| formula | symmetry | method | density of states within about 0.2 eV of the Fermi energy [states/eV per atom] |
|---|---|---|---|
| MoRu2Co | Cmcm | PBEsol | 0.704 |